Computed values

La3LuN4 (space group Pm-3m)
functional: PET-OMat-S+D3(BJ) (machine-learned potential)
atomic volume: 17 Å³ per atom